Simulation summary

- GaN (gallium nitride) (P6_3mc, #186), wurtzite, (11-20)[0001] shear, all other stress components relaxed: r²SCAN bond distance r_Ga–N (bond with the largest elongation, shear strain 17.5%) 1.999 Å, bond distance r_Ga–N (bond with the largest elongation, shear strain 21%) 2.014 Å, bond distance r_Ga–N (bond with the largest elongation, shear strain 24.5%) 2.030 Å, bond distance r_Ga–N (bond with the largest elongation, shear strain 28%) 2.050 Å, bond distance r_Ga–N (bond with the largest elongation, shear strain 31.5%) 2.074 Å